First-principles data

Q: What does ωB97M-V//r²SCAN+rVV10 give for the reaction Mo(PhEt)(PhEt·H)* + H2 → MoH(PhEt)(PhEt·H)* + H* (with that H on an atom that held the fragment) on amorphous SiO2 with 4.1 OH per nm², carrying the product of O-H* + Mo(PhEt)2 → O-Mo(PhEt)(PhEt·H)* (1.45 nm² surface unit cell) (remark: not checked against measurements; a lower path may exist; a structure isn't fully relaxed; one patch of a glass that a learned potential made; the precursor's own reaction is doubtful; the saddle covers only part of the step; the slab has a lower form)?
A: The transition-state energy relative to the adsorbed state is 1.12 eV and the ΔE‡ relative to the separated reactants is 1.03 eV.

Q: What does RPBE//r²SCAN+rVV10 give for the etch step (*Si)2(*SiCl)SnCl + HCl(g) → (*Si)(*SiCl)SnCl2 + *SiH (HCl breaking the Sn-Si back bond; Sn in place of the reacting Si atom) on Si(100)-(2×1), with one Cl on each dimer atom (1.18 nm² cell) (remark: r2SCAN+rVV10 missed its lab check on barriers; a higher saddle may lie on the way; a lower path may exist)?
A: The ΔE‡ relative to the adsorbed reactants is 2.04 eV, the saddle-point energy relative to the separated-reactant asymptote is 2.07 eV, the backward barrier is 1.13 eV and the overall activation energy (maximum energy increase from any state to any subsequent state) is 2.07 eV.